Computed values

HSE06 gives an interstitial O atom close to the interface between SiO$_2$ and 4H-SiC(1-100) (0.0 Å deep in the 4H-SiC at interface 2, +1 charge state bonded to 1 C + 1 Si, -2 charge state bonded to 2 Si) (remark: one site in one model) a total spin magnetic moment (q = +1) of 1 μ_B, a nearest-neighbor distance of the O atom, to C, charge state +1 of 1.435 Å, an IAO charge on the oxygen atom (q = +1) of -0.63 e and a largest atomic Hirshfeld spin population, on C, charge state +1 of 0.21 μ_B.
HSE06 gives a single oxygen vacancy flanked by 2 N that substitute for 2 O, near the interface of amorphous SiO$_2$ on amorphous InGaZnO$_4$ (at a depth of 0.3 Å in amorphous SiO$_2$ from interface 1) (remark: one site in one model; involves a charge at which two N have bonded as N2 or its anion) a total spin magnetic moment (q = +6) of 0.00 μ_B.
r2SCAN gives interstitial Rh in Si-rich a-SiN:H (13 at.% H) (charge state q = +3, lowest-energy site per supercell, averaged over supercells) (remark: the glass is a bond-switching model) a net spin magnetization of 0.0 μ_B.
HSE06 predicts that interstitial-type Ga defect near the boundary of non-crystalline HfO$_2$ on non-crystalline InGaZn$_4$O$_7$ (6.8 Å into the amorphous InGaZn4O7 from interface 1, bonded to 5 O at charge +3) (remark: one site in one model; the defect moves or rebonds away from this site) has a total spin magnetic moment (q = +3) of 0.00 μ_B, a nearest-neighbor distance of the Ga atom, to O, charge state +3 of 1.882 Å and an IAO charge on the gallium atom (q = +3) of 1.05 e.